First-principles data

rev-vdW-DF2 run on Ru(0001) with hcp-site O at one-quarter-monolayer coverage in a (2×2) arrangement, band of the Al-C stretch of CH3 bonded to Al and Ru (mixed with the Al-O stretch of O bonded to Al and three Ru; the higher in wavenumber of 2 such; one mode per cell) at the reacting site after the step AlMe3 → AlMe2* + Me*, slab model with a cell area of 1.0 nm² (remark: the product may have lower forms) finished: mean bond length ⟨r⟩ of the stretching bonds = 2.004 Å
r²SCAN run on cubic gallium arsenide (F-43m), substitutional Se on the As site at the As core of a Lomer dislocation, Burgers vector 1/2⟨110⟩, line along ⟨110⟩, glide plane (001), core structure: 5/7 ring, one defect per 16.0 Å of line (remark: this method missed its lab check in Si; may be much too strong, as the cell's other dislocations add to the shear; includes the potential of a charged line, which depends on the cell; the crystal between the cell's cores is strongly sheared) finished: dislocation binding energy for a Fermi level 0.24 eV above the valence band maximum, positive if attractive = 0.04 eV, dislocation binding energy for a Fermi level 0.37 eV above the valence band maximum, positive if attractive = 0.04 eV
r2SCAN+rVV10 run on orthorhombic antimony selenide (Pnma), substitutional As on the Se site, 4c site, 5-fold coordinated by antimony, average site–Sb distance 3.00 Å finished: nearest-neighbour distance dNN of As (neighbour: Se), charge +5 = 2.40 Å, As dopant offset from the lattice site at q = +5 = 2.12 Å
r²SCAN run on amorphous In-Ga oxide (In:Ga = 2:1), In atom (bonded to 6 O; 2.62 Å from the defect) at interstitial H (charge +1; as a hydroxyl; nearest metals Ga at 2.4 Å, In at 2.6 Å, Ga at 2.8 Å, Ga at 2.9 Å and In at 3.0 Å) (remark: not checked against measurements; a learned potential made the glass; without the cell's charged background, about 0.2 eV higher per unit of positive charge; with the core hole its sign may differ) finished: initial-state In 1s binding energy relative to the average for indium in the defect-free film = -0.01 eV, initial-state In 1s core-level shift (CLS) from the same atom's binding energy in the pristine structure = 0.04 eV
r2SCAN+rVV10 run on C2H4 adsorbed on the clean La2O3(0001) surface of the hexagonal phase, adsorbed without dissociation, 0.83/nm² finished: E_ads (negative for stable adsorption) = -0.39 eV
r²SCAN run on low-density a-InGaZnO4 (ρ = 5.53 g/cm³), O atom (bonded to 2 In and 1 Zn; 3.16 Å from the defect) at an O vacancy holding one H (charge -1; as H on metal; the missing O was bonded to 3 In and 1 Zn; nearest metals Zn at 2.1 Å, In at 2.3 Å, In at 2.5 Å, In at 2.5 Å and In at 2.8 Å) (remark: not checked against measurements; a learned potential made the glass; it may ionize in a larger cell; metals trap two of the electrons, and in HSE06 such forms are almost never as stable as charge +1; without the cell's charged background, about 0.2 eV higher per unit of positive charge; with the core hole its sign may differ) finished: initial-state O 1s binding energy relative to the average for oxygen in the defect-free film = -0.31 eV, initial-state O 1s core-level shift (CLS) from the same atom's binding energy in the pristine structure = -0.12 eV
BEEF-vdW on rev-vdW-DF2 geometries run on (111) face of bare aluminum, ordered monolayer of the thiol C6H6S (R-SH → RS* + ½ H2, R = phenyl), coverage 4.15 molecules nm⁻², 2 per surface cell (remark: this kind of calculation missed its lab check; such changes were mostly too negative; a thicker slab binds a little more weakly) finished: work function shift relative to the uncoated surface = -0.59 eV
PBE0-D3(BJ)//ωB97X-D3(BJ) run on protonolysis reaction MoO(CH3O)3Cl(g) + CH3OH(g) → MoO(CH3O)4(g) + HCl(g) (remark: the same calculation in ωB97M-V missed its lab check on transition metals' reaction enthalpies) finished: enthalpy change of the reaction at 298 K = 30.5 kJ/mol
r²SCAN run on interstitial O near the a-La2O3/a-SiO2 interface, 1.8 Å inside a-La2O3 from interface 1, La coordination number 4 (q = +2) and 4 (q = -2) (remark: one site in one model; shallow levels aren't counted; includes a wider rearrangement of the stack; the defect moves or rebonds away from this site; its depth differs with its charge) finished: stable defect charge at EF − EV = 0, with EV that of a-La2O3 = 2 e, stable charge state at the CBM of amorphous La2O3 = -2 e
HSE06-D3(BJ)//r2SCAN+rVV10 run on α-cristobalite SiO2(101) at a single-silanol coverage of 4.9 groups/nm², etch step (*O)SiF2(CH3) + HF(g) → *OH + SiF3(CH3)(g) (HF breaking the last Si-O back bond), lateral cell size: 1.63 nm² (remark: not checked against measurements) finished: pre-reaction adsorption energy (negative = favorable) = -0.54 eV, energy of the separated products relative to the separated reactants = 0.03 eV, adsorbed product complex energy with respect to the isolated reactants = -0.31 eV, desorption energy of the gas-phase product = 0.34 eV
r2SCAN on PBEsol geometries run on amorphous Ta72C18N10 (a-Ta72C18N10), melted and then quenched (remark: a learned potential made the glass) finished: approximate relative weight of Ta states in the projected DOS at EF = 96 %, approximate relative weight of C states in the projected DOS at EF = 3 %, approximate relative weight of N states in the projected DOS at EF = 2 %
DD-r2SCAN run on monoclinic hafnium oxide, complex formed by substitutional N on the O site and a vacant O site, O sites: CN = 4 to Hf, d_avg = 2.20 Å, and CN = 3 to Hf, d_avg = 2.08 Å, M = 0 μB (q = +1), 1 μB (q = 0) (remark: the host also self-traps holes; such values missed their lab check) finished: vertical emission energy for radiative hole capture at charge state 0 = 3.24 eV, Franck-Condon photoionization energy for hole release from charge +1 = 5.67 eV